compound & space group & case & theory & electron effective mass [m₀] \\
\hline
Ga4Te3Se & P3m1 & +3% uniaxial strain along [0001], other dimensions held & r2SCAN & 0.17 \\